DFT results

formula & symmetry & method & result \\
\hline
CH3OSCl & P21/c & r²SCAN+SOC & valence spin splitting 0.00 meV; valence spin splitting coefficient α 0.00 eV Å; conduction spin splitting 0.00 meV; conduction spin splitting coefficient α 0.00 eV Å \\
BaCo$_{6}$S$_{8}$ & R$\bar{3}$ & r2SCAN & states at the Fermi level per eV per atom of its element (Ba 5d) 0.068; states at the Fermi level per eV per atom of its element (Co 3d) 0.87; states at the Fermi level per eV per atom of its element (S 3p) 0.23 \\
Ag$_{8}$CuGa$_{2}$ & C2/m & r2SCAN & mean Bader basin volume (Cu) 13.5 Å³; mean Bader basin volume (Ag) 17.2 Å³; mean Bader basin volume (Ga) 15.3 Å³ \\
cubic YOF & F-43m & r2SCAN & electron effective mass 2.20 m_e \\
HgI$_{3}$ & C2 & r²SCAN+rVV10 & elastic constant (C44) 8.0 GPa; elastic constant (C55) 6.3 GPa; elastic constant (C66) 5.8 GPa; elastic constant (C15) 8.5 GPa; elastic constant (C25) -1.0 GPa; elastic constant (C35) -0.7 GPa \\
CaIr$_{2}$TaTi & I$\bar{4}$m2 & r2SCAN & mean Bader basin volume (Ca) 13.7 Å³; mean Bader basin volume (Ti) 10.8 Å³; mean Bader basin volume (Ta) 16.4 Å³; mean Bader basin volume (Ir) 29.5 Å³ \\
CuPPt$_{5}$ & P4/mmm & r2SCAN & elastic constant (C11) 315 GPa; elastic constant (C12) 227 GPa; elastic constant (C13) 179 GPa; elastic constant (C33) 322 GPa; elastic constant (C44) 66.4 GPa; elastic constant (C66) 125 GPa \\
SiTaY & P4/nmm & r2SCAN & log moment slope with log volume 0.46; hydrostatic bulk modulus 112 GPa \\
K$_{3}$O$_{8}$PuV$_{2}$ & P$\bar{3}$m1 & r2SCAN & distance to the next valence band of its spin 0.05 eV \\
RbSiH3 & P21/m & r2SCAN & distance to the next valence band 0.94 eV \\
Na2LiInSb2 & Ibam & r²SCAN+rVV10 & band centre from the valence band top (filled shells, Sb 5p) -1.81 eV \\
yttrium monoaluminate & R$\bar{3}$c & r2SCAN & distance to the next valence band 0.33 eV \\
CaRh$_{2}$Sn$_{2}$ & P4/nmm & r2SCAN & states at the Fermi level per eV per atom of its element (Ca 3d) 0.35; states at the Fermi level per eV per atom of its element (Rh 4d) 0.45; states at the Fermi level per eV per atom of its element (Sn 5s) 0.046; states at the Fermi level per eV per atom of its element (Sn 5p) 0.44 \\
RuRh2Au & P4/mmm & r2SCAN & permittivity at 633 nm (ε1) -27; permittivity at 633 nm (ε2) 31 \\
CaH$_{8}$LiMn & I$\bar{4}$ & r2SCAN & field gradient Vzz (Li) 0.032 ×10²¹ V/m²; field gradient's asymmetry (Li) 0.00; quadrupole coupling size (Li) 0.031 MHz; highest NQR line (Li) 0.016 MHz; field gradient Vzz (Ca) 1.29 ×10²¹ V/m²; field gradient's asymmetry (Ca) 0.00 \\
MgHfPt2Bi2 & I-42d & r2SCAN & volume 22.7 Å³/atom \\
ThNi4Cd & F-43m & r2SCAN & reflectance (450 nm) 46 %; reflectance (550 nm) 50 %; reflectance (633 nm) 55 %; reflectance (650 nm) 56 % \\
F$_{8}$Na$_{2}$SrZr & I$\bar{4}$ & r2SCAN & calculated least direct gap 6.95 eV \\
B$_{10}$La$_{2}$Ru & Pbam & r2SCAN & mean Bader charge (La) 1.76 e; mean Bader charge (Ru) -0.18 e; mean Bader charge (B) -0.34 e \\
AuCr2S4 & Fd-3m & r2SCAN & mean Bader charge (Au) 0.31 e; mean Bader charge (Cr) 1.39 e; mean Bader charge (S) -0.77 e \\
Ca2RhPdP2 & Pmc21 & r2SCAN & nearest neighbours (Rh–P) 2.21 Å; nearest neighbours (Pd–P) 2.27 Å; nearest neighbours (Ca–P) 2.98 Å \\
Rb2ReClF5 & I4mm & r2SCAN & magnetic moment 0.00 μB/atom \\
Ca2Ni3AgAs4 & P-4m2 & r2SCAN & reflectance (450 nm) 32 %; reflectance (550 nm) 40 %; reflectance (633 nm) 57 %; reflectance (650 nm) 59 % \\
BiHfSn & P4/nmm & r²SCAN+rVV10 & nearest neighbours (Sn–Sn) 2.88 Å; nearest neighbours (Hf–Sn) 3.06 Å; nearest neighbours (Hf–Bi) 3.07 Å \\